compound	symmetry	system	method	result
AgSO$_{3}$F	#4	carbon replacing oxygen (CO), 2a (0.49, 0.76, 0.25)	r²SCAN with HSE06 band edges	0–0 transition energy for hole capture starting from charge state -1 2.56 eV; lattice reorganization energy λ (h⁺ capture, initial q = -1) 1.09 eV; mean phonon energy E$_{ph}$ for capture of a hole by the -1 charge state 51 meV; classical energy barrier for hole capture by multiphonon emission at charge -1 0.49 eV; emission peak energy for radiative hole capture in charge state -1 1.47 eV; emission bandwidth at room temperature for hole capture by a center of charge -1 0.64 eV
alpha-Si$_{3}$N$_{4}$	-	vanadium replacing silicon, Wyck. 6c, x/a = 0.08, y/b = 0.51, z/c = 0	HSE	ZPL of the conduction-band-to-defect transition (initial charge state 0) 3.44 eV; Franck–Condon shift for electron capture at charge 0 0.79 eV; average phonon energy ⟨ħω⟩ for electron trapping at a defect of charge 0 113 meV; lower-bound Huang-Rhys factor for capture of an electron by the defect with charge 0 7.1; classical barrier for electron capture by multiphonon emission at a center of charge 0 2.21 eV; emission peak energy for radiative electron capture in charge state 0 2.65 eV